formula & space group & case & theory & remark & result \\
\hline
alpha-quartz silicon(IV) oxide & P3$_{2}$21 & H$_\text{i}$–Hf$_\text{Si}$ pair, ground-state configuration in each charge state & r²SCAN & not checked against measurements & lowest principal value of the elastic dipole (positive if it expands the crystal) (charge +1, Fermi level at the valence band top) -1.4 eV; middle principal value of the elastic dipole (positive if it expands the crystal) (charge +1, Fermi level at the valence band top) 5.0 eV; highest principal value of the elastic dipole (positive if it expands the crystal) (charge +1, Fermi level at the valence band top) 9.0 eV \\
4H-carborundum & P6$_{3}$mc & Ga$_\text{Si}$–Ga$_\text{Si}$ pair, ground-state configuration in each charge state & HSE & the spin is unsure; not checked against measurements & lowest principal value of the elastic dipole (positive if it expands the crystal) (charge 0) -0.8 eV; middle principal value of the elastic dipole (positive if it expands the crystal) (charge 0) 18.7 eV; highest principal value of the elastic dipole (positive if it expands the crystal) (charge 0) 18.9 eV \\
aluminium arsenide (AlAs) & - & Va$_\text{Al}$–Te$_\text{As}$ pair, ground-state configuration in each charge state & DD-r²SCAN & not checked against measurements & lowest principal value of the elastic dipole (positive if it expands the crystal) (charge -2, Fermi level at the valence band top) -1.8 eV; middle principal value of the elastic dipole (positive if it expands the crystal) (charge -2, Fermi level at the valence band top) 0.3 eV; highest principal value of the elastic dipole (positive if it expands the crystal) (charge -2, Fermi level at the valence band top) 0.3 eV \\
rhombohedral lanthanum aluminium oxide & - & Sr$_\text{La}$–Mg$_\text{Al}$ pair, ground-state configuration in each charge state & DD-r²SCAN & rough, as the host's stress is far from linear; the pair may not be bound; not checked against measurements & lowest principal value of the elastic dipole (positive if it expands the crystal) (charge -2, Fermi level at the valence band top) 8.9 eV; middle principal value of the elastic dipole (positive if it expands the crystal) (charge -2, Fermi level at the valence band top) 10.7 eV; highest principal value of the elastic dipole (positive if it expands the crystal) (charge -2, Fermi level at the valence band top) 11.4 eV \\
α-aluminum(III) oxide & R$\bar{3}$c & Si$_\text{Al}$–Ca$_\text{Al}$ pair, ground-state configuration in each charge state & HSE & not checked against measurements & lowest principal value of the elastic dipole (positive if it expands the crystal) (charge 0) 9.5 eV; middle principal value of the elastic dipole (positive if it expands the crystal) (charge 0) 16.3 eV; highest principal value of the elastic dipole (positive if it expands the crystal) (charge 0) 16.3 eV \\
elemental silicon (Si) & - & H$_\text{i}$–S$_\text{Si}$ pair, ground-state configuration in each charge state & r²SCAN & - & lowest principal value of the elastic dipole (positive if it expands the crystal) (charge 0) 2.0 eV; middle principal value of the elastic dipole (positive if it expands the crystal) (charge 0) 2.0 eV; highest principal value of the elastic dipole (positive if it expands the crystal) (charge 0) 3.8 eV \\
aluminium nitride (AlN) & - & Y$_\text{Al}$–Be$_\text{Al}$ pair, ground-state configuration in each charge state & HSE & not checked against measurements & lowest principal value of the elastic dipole (positive if it expands the crystal) (charge 0) 6.1 eV; middle principal value of the elastic dipole (positive if it expands the crystal) (charge 0) 8.5 eV; highest principal value of the elastic dipole (positive if it expands the crystal) (charge 0) 12.8 eV \\
m-hafnium(IV) oxide & - & Lu$_\text{Hf}$–C$_\text{O}$ pair, ground-state configuration in each charge state & HSE & not checked against measurements & lowest principal value of the elastic dipole (positive if it expands the crystal) (charge +3, Fermi level at the valence band top) 5.9 eV; middle principal value of the elastic dipole (positive if it expands the crystal) (charge +3, Fermi level at the valence band top) 15.2 eV; highest principal value of the elastic dipole (positive if it expands the crystal) (charge +3, Fermi level at the valence band top) 22.7 eV \\